r²SCAN gives the (102) surface of MgBeTe2 (I-42d) a surface energy of 0.37 J/m².

r²SCAN+rVV10 predicts that the (001) surface of Ti6ON2 (Pnnm) has a surface energy of 2.83 J/m².